PBE+D3(BJ) run on InB2As3 (space group P-3m1) finished: volume = 17.3 Å^3/atom